DFT results

1. Hf5Tc3O (hafnium technetium oxide) [P4/mmm]: PBEsol formation energy -0.89 eV per atom
2. LuAlO3 (lutetium aluminum oxide) [P63/mmc]: HSE06 formation energy -3.36 eV per atom
3. Cs2NiTe2 (cesium nickel telluride) [C2]: r2SCAN+rVV10 maximum on-site magnetic moment 1.22 Bohr magnetons, volume magnetization μ0M 0.00 T
4. ZnPtW2S8 (zinc platinum tungsten sulfide) [P42/mcm]: HSE06+D3 formation energy -0.39 eV per atom